Within HSE06, ScTiZn4Al2 (P4/mmm, no. 123) is found to have an atomic volume of 16.0 A^3/atom.
Hf2VN3 (Immm, no. 71) was studied in PET-OMat-S (machine-learned potential), where its atomic volume equals 10.9 A^3/atom.
Within MACE-MPA-0 (machine-learned potential), InScY4Sb6 (Cm, no. 8) is found to have an atomic volume of 35.7 A^3/atom.
Within PET-OMat-S (machine-learned potential), Hf3Zr5S4 (Cm) is found to have an atomic volume of 20.0 A^3/atom.